r²SCAN with semicore states run on low-density amorphous InGaZnO4 (5.24 g/cm³), Zn atom (bonded to 4 O at 1.93 to 2.09 Å), defect-free, melt-quenched sample 5 (remark: such values missed their lab check; a learned potential made the glass) finished: quadrupole coupling C_Q of ⁶⁷Zn = -24.6 MHz
ωB97M-V/SMD//B3LYP-D4 run on aqueous reaction in which the HO2⁻ anion oxidizes the germanium–silicon bond of the SiGe model cluster Ge(GeH3)2(OH)-SiH3, 1 M etchant, +3 explicit H2O, multi-step oxidation (remark: this method missed its lab check; a lower path may exist; ωB97M-V's barriers for Ge and SiGe are far above those from measured etch rates) finished: gas-phase electronic part of the Gibbs energy barrier at 25 °C = 24.4 kJ/mol, continuum solvation part of the Gibbs energy barrier at 25 °C = 7.1 kJ/mol, zero-point part of the Gibbs energy barrier at 25 °C = -3.3 kJ/mol, thermal enthalpy part of the Gibbs energy barrier at 25 °C = -0.8 kJ/mol, entropic (-TΔS) part of the Gibbs energy barrier at 25 °C = 2.7 kJ/mol
transition-state theory on rev-vdW-DF2//r²SCAN+rVV10 run on dried amorphous SiO2 with 1.4 × 10¹⁴ free OH/cm² and strained, exposed surface Si, GeCl4 adsorbed, in-plane cell area 1.45 nm² (remark: not checked against measurements; one patch of a glass that a learned potential made; the slab has a lower form) finished: Arrhenius activation energy of molecular desorption (250 °C) = 0.37 eV, log10 of the rate constant of molecular desorption in s⁻¹ (150 °C) = 11.5, log10 of the rate constant of molecular desorption in s⁻¹ (250 °C) = 12.4, log10 of the rate constant of molecular desorption in s⁻¹ (350 °C) = 12.9
transition-state theory with Eckart tunneling on ωB97M-V//ωB97X-D3(BJ) run on gas-phase oxidative addition Pt(acac)2 + HCl → PtH(acac)2Cl, acac: acetylacetonate (remark: this method missed its lab check on rates; a far lower saddle may exist; may be far slower at low pressure) finished: log10 of the reaction probability per collision (100 °C, high-pressure limit) = -43.3, log10 of the reaction probability per collision (200 °C, high-pressure limit) = -34.9, log10 of the reaction probability per collision (300 °C, high-pressure limit) = -29.4, log10 of the reaction probability per collision (400 °C, high-pressure limit) = -25.5
scalar-relativistic r²SCAN run on an isolated pair of neutral Sc and Rb atoms, lowest electronic state found, relative to the separate atoms (remark: not checked against measurements) finished: interaction energy (0.6 Å apart) = 790.9 eV, interaction energy (0.7 Å apart) = 494.6 eV, interaction energy (0.8 Å apart) = 318.4 eV, interaction energy (0.9 Å apart) = 207.1 eV, interaction energy (1 Å apart) = 136.6 eV, interaction energy (1.1 Å apart) = 92.71 eV
ωB97M-V//ωB97X-D3(BJ) run on the gas-phase dissociation Sn(hmds)⁻ → Sn⁻ + hmds, hmds: bis(trimethylsilyl)amido (remark: not checked against measurements) finished: dissociation energy at 0 K = 3.19 eV
r²SCAN on r²SCAN+rVV10 geometries run on bare TiN(100), surface Ti atom (bonded to 5 N, and to N of the adsorbate; 0.1 Å below the adsorbate-free surface's top heavy atom) beside intact adsorbed N2, coverage 0.86 per nm² finished: Bader charge of Ti (ground state) = 1.82 e, Bader charge of Ti (with the core hole, counting its charge) = 1.45 e
PBE0-D3(BJ)//ωB97X-D3(BJ) run on the gas-phase dissociative ionization e⁻ + Rh(EtCp)(C2H4)2 → Rh(EtCp)(C2H4) + C2H4⁺ + 2 e⁻ (remark: not checked against measurements) finished: thermochemical threshold energy at 0 K = 11.92 eV
r²SCAN+rVV10 on rev-vdW-DF2 geometries run on clean Cu(111) single-crystal surface, ordered monolayer of the carboxylic acid C11H5F17O2 (R-COOH → RCOO* + ½ H2, R = 1H,1H,2H,2H-perfluorodecyl), Γ = 2.6 molecules nm⁻², 1/cell (remark: not checked against measurements) finished: reaction energy per molecule (from the uncoated surface and the gas, negative if favourable) = -1.38 eV, work function of the uncoated surface = 4.97 eV
ωB97M-V//ωB97X-D3(BJ) run on electron-induced loss of a singly charged iodine cation from gas-phase HfI4 leaving neutral HfI3 and 2 free electrons (remark: not checked against measurements; includes a large, rough spin-orbit shift) finished: thermochemical threshold energy at 0 K = 13.90 eV
transition-state theory on optB88-vdW//r²SCAN+rVV10 run on amorphous Al2O3 surface with an OH density of 7.2 nm⁻², reaction MoCl5 → MoCl4* + Cl* at a full inhibitor layer of butyl(dimethylamino)dimethylsilane (bound by SiMe2(nBu)(NMe2) + H* → SiC6H15* + C2H7N; 2.7 per nm²), less one molecule per cell,, supercell area 1.11 nm², p_gas = 10 Pa (remark: not checked against measurements; an unconfirmed saddle; one patch of a glass that a learned potential made; the reference layer relaxed to a lower form; the slab has a lower form; with estimated vibrations) finished: log10 of the rate constant of the reaction from the adsorbed state in s⁻¹ (400 °C) = 3.1
r²SCAN+rVV10 run on freestanding ZrO2 membrane with (110) faces and 6 cation layers, derived from the tetragonal P42/nmc polymorph, indexing cell 3.6 × 3.6 × 5.2 Å, biaxial strain: -3%, adsorbates: none (remark: the same calculation in HSE06 missed its lab check; it may have no barrier to the lower form; only metastable; the k-mesh can miss a band edge) finished: ionisation energy (from the bulk band edge, mean of both faces) = 8.23 eV
ωB97M-V//ωB97X-D3(BJ) run on gas-phase ion-pair formation e⁻ + SiEt(OMe)3 → SiEt(OMe)2⁺ + OCH3⁻ + e⁻ (remark: not checked against measurements) finished: thermochemical threshold energy at 0 K = 9.54 eV
r²SCAN ΔSCF on r²SCAN+rVV10 geometries run on ZnO(0001) (wurtzite, hydroxylated, 5.6 bridging OH/nm²), surface Zn atom (bonded to 4 O, and to O of the adsorbate; 1.1 Å below the adsorbate-free surface's top heavy atom) beside intact adsorbed MoO2Cl2, at a coverage of 0.92/nm² (remark: its lab check passed, but had no case like this; the slab has an unscreened polarization field; partly dissociated, with a bond stretched by over 18%; a bond of the surface opens) finished: final-state (screening) part of the Zn 2p3/2 shift (relative to the substrate's own line) = 0.23 eV
PBEsol on rescaled r²SCAN geometries run on Mo (space group Im-3m), substrate-free layer, 2.23 nm thick, parallel to the (110) plane, 10-atomic-layer-thick film (remark: not checked against measurements) finished: excess energy over the bulk crystal (0 K) = 0.272 eV/atom, excess energy per nominal surface area (0 K) = 3.15 J/m²
ωB97M-V/SMD//B3LYP-D4 with no outer waters run on [TiO(C6H4O2)(OH)2]²⁻(aq), distorted square pyramidal, singlet, ligand bound by 2 phenolic O; ligand, in any protonation state: catecholate finished: HOMO energy = -7.227 eV, LUMO energy (may be a diffuse state) = 0.917 eV, continuum solvation energy = -829.6 kJ/mol, dipole moment (about the center of mass) = 13.08 D
B2GP-PLYP-D3(BJ)//ωB97X-D3(BJ) run on the gas-phase ion-pair formation e⁻ + CF3CH=CF2 → CF2=CH⁻ + CF3⁺ + e⁻, parent molecule: 1,1,3,3,3-pentafluoropropene (remark: not checked against measurements) finished: thermochemical threshold energy at 0 K = 11.89 eV
r²SCAN+rVV10 run on R-type WSe2 homobilayer with AbA BcB stacking, in-plane lattice strained -4% along both axes, site letters run upward, cations lowercase and anions uppercase (remark: not checked against measurements) finished: valence band maximum relative to the vacuum above (at K) = -5.199 eV, share of the valence band maximum on layer 1 from the bottom = 0.00 %, share of the valence band maximum on layer 2 from the bottom = 100 %, conduction band minimum relative to the vacuum above (at 0.53 of the way from Γ to K) = -3.774 eV, share of the conduction band minimum on layer 1 from the bottom = 55 %, share of the conduction band minimum on layer 2 from the bottom = 45 %
r²SCAN+rVV10 run on Si(100)-(2×1):F with one F per dimer atom, etch step (*Si)2(*SiF)CF + HF(g) → (*Si)(*SiF)CHF + *SiF (HF breaking the C-Si back bond; C in place of the reacting Si atom), A_cell = 1.18 nm² finished: C-H distance at the transition state (a bond that the reaction forms) = 1.45 Å, Si-F distance at the transition state (a bond that the reaction forms) = 2.03 Å, H-F distance at the transition state (a bond that the reaction breaks) = 1.12 Å, C-Si distance at the transition state (a bond that the reaction breaks) = 2.53 Å, lower bound on the transition state's imaginary frequency = 1037 cm-1
RPBE//r²SCAN+rVV10 run on AlN(10-10), outermost Al atoms each bonded to one NH2, outermost N atoms each bonded to one H, reaction N-AlMe(OiPr)* + H → N-AlMe(OCMe2)* + H2 (hydrogen abstraction by a radical; following N-H* + AlMe2(OiPr) → N-AlMe(OiPr)* + CH4; the grafted Al is bonded to one N and one NH2 of the surface), in-plane supercell area 0.93 nm² (remark: not checked against measurements) finished: reaction energy (from the separated reactants to the separated products) = -0.68 eV, reaction energy (from the separated reactants to the adsorbed products, before desorption) = -0.65 eV, desorption energy of the gaseous product = -0.03 eV
HSE06 run on sinoite (Si2N2O), nitrogen on the oxygen site, charge +1, spin 1, about Cs symmetry, nucleus: Si with 1 O at 1.62 Å and 3 N at 1.71 to 1.74 Å, 3.57 Å from the atom with the most spin, mean of 2 alike (remark: HSE06, which gave the structure, may spread the hole too far; the isotropic part lacks core polarization) finished: principal ²⁹Si hyperfine value (smallest in size) = 1.28 MHz, principal ²⁹Si hyperfine value (middle in size) = 1.97 MHz, principal ²⁹Si hyperfine value (largest in size) = 2.11 MHz
DD-PBE0 run on N on O's site in amorphous In-Ga-Zn oxide (In:Ga:Zn = 2:1:3), at an O site originally bonded to Ga at 1.87 Å, Zn at 1.97 Å, Zn at 2.02 Å, Zn at 2.20 Å (remark: a learned potential made the glass; not checked against measurements, and a related check on crystals missed; a single hole may be bound too weakly; one site in one model) finished: effective correlation energy U = -0.03 eV
r²SCAN+rVV10//rev-vdW-DF2 run on atomic O adsorbed on Si-terminated RhSi(011) (MnP structure type, axes b < a < c), slab cell with a surface area of 1.58 nm² (remark: not checked against measurements; the surface itself rearranges; lies above a mixture of thinner and denser layers in rev-vdW-DF2; may be far too high, as forms that rebuild the surface were set aside) finished: mean formation energy per adsorbate (13.3 per nm², against O2(g)) = -2.58 eV
unimolecular rate theory on r²SCAN-D4//PBE0-D3(BJ) run on gaseous CH3C(O)CHO, 10 Pa in 100 Pa of N2 (remark: the same calculation in ωB97M-V missed its lab check on main-group rates; faster routes may be missing) finished: log10 of an upper bound on the total one-step unimolecular decomposition rate in s⁻¹ (100 °C) = -20.7, log10 of an upper bound on the total one-step unimolecular decomposition rate in s⁻¹ (200 °C) = -12.7, log10 of an upper bound on the total one-step unimolecular decomposition rate in s⁻¹ (300 °C) = -7.7, log10 of an upper bound on the total one-step unimolecular decomposition rate in s⁻¹ (400 °C) = -4.3, temperature at which an upper bound on the total one-step unimolecular decomposition rate reaches 0.01 s⁻¹ = 495 °C